DFT results

compound & case & theory & remark & result \\
\hline
a-GaZnO (Ga:Zn = 1:1) & Zn atom (bonded to 4 O; 3.48 Å from the defect) at interstitial H (charge +1; as a hydroxyl; nearest metals Ga at 2.4 Å, Zn at 2.7 Å, Ga at 2.8 Å, Zn at 2.8 Å and Ga at 3.4 Å) & r²SCAN & such values missed their lab check; a learned potential made the glass & QCC C_Q for Zn-67 -11.4 MHz; asymmetry parameter of the nuclear quadrupole interaction 0.34 \\
a-GaZnO (Ga:Zn = 5:1) & Zn atom (bonded to 4 O; 3.79 Å from the defect) at an O vacancy with one H 2.8 Å away (charge -1; as H on metal; the missing O was bonded to 3 Ga; the metals nearest to the vacant site are Ga at 1.5 Å, Ga at 1.6 Å, Ga at 2.3 Å, Ga at 2.9 Å and Ga at 3.1 Å) & LAK on r2SCAN geometries & such values missed their lab check; a learned potential made the glass; metals trap two of the electrons & QCC C_Q for Zn-67 13.4 MHz \\
a-GaZnO (Ga:Zn = 1:5) & Zn atom (bonded to 4 O; 4.00 Å from the defect) at an O vacancy holding one H (charge -1; as H on metal; the missing O was bonded to 4 Zn; nearest metals Zn at 1.9 Å, Zn at 2.0 Å, Zn at 2.1 Å, Zn at 2.2 Å and Zn at 3.4 Å) & LAK on r2SCAN geometries & such values missed their lab check; a learned potential made the glass; it may ionize in a larger cell; metals trap two of the electrons, and in HSE06 such forms are almost never as stable as charge +1 & QCC C_Q for Zn-67 -22.7 MHz \\
a-GaZnO (Ga:Zn = 1:2) & Zn atom (bonded to 4 O; 2.39 Å from the defect) (the lower in coupling of 2 such) at interstitial H (charge -1; as a hydroxyl; nearest metals Zn at 2.4 Å, Zn at 2.4 Å, Zn at 2.4 Å, Zn at 2.7 Å and Ga at 2.9 Å) & LAK on r2SCAN geometries & such values missed their lab check; a learned potential made the glass; it may ionize in a larger cell; metals trap two of the electrons, and in HSE06 such forms are almost never as stable as charge +1; includes a lasting rearrangement of the glass; the sign means little, as η is near 1 & QCC C_Q for Zn-67 -26.2 MHz \\
amorphous phase of In-Ga-Zn-O with 1:1:2 cation stoichiometry & Zn atom (bonded to 4 O at 1.90 to 2.03 Å) (the higher in coupling of 2 such), defect-free, quenched sample 8 & r2SCAN with semicore states & such values missed their lab check; a learned potential made the glass & QCC C_Q for Zn-67 -17.8 MHz \\
amorphous In-Zn oxide (In:Zn = 1:3) & Zn atom (bonded to 4 O; 3.49 Å from the defect) at an O vacancy holding one H (charge +1; as H on metal; the missing O was bonded to 4 Zn; nearest metals Zn at 1.9 Å, Zn at 2.0 Å, Zn at 2.1 Å, Zn at 2.7 Å and Zn at 3.4 Å) & r²SCAN & such values missed their lab check; a learned potential made the glass & QCC C_Q for Zn-67 -19.4 MHz; asymmetry parameter of the nuclear quadrupole interaction 0.52 \\
amorphous phase of In-Ga-Zn-O with 1:2:1 cation stoichiometry & Zn atom (bonded to 4 O; 3.89 Å from the defect) at an O vacancy (charge 0; the missing O was bonded to 1 In, 1 Ga and 1 Zn; nearest metals Ga at 1.6 Å, Zn at 1.8 Å, In at 2.5 Å, Zn at 3.2 Å and Ga at 3.3 Å) & HSE06 on r2SCAN geometries & such values missed their lab check; a learned potential made the glass & QCC C_Q for Zn-67 24.3 MHz \\
amorphous phase of In-Ga-Zn-O with 10:1:1 cation stoichiometry & Zn atom (bonded to 4 O at 1.86 to 2.18 Å), defect-free, quenched sample 7 & r2SCAN with semicore states & such values missed their lab check; a learned potential made the glass & QCC C_Q for Zn-67 51.0 MHz \\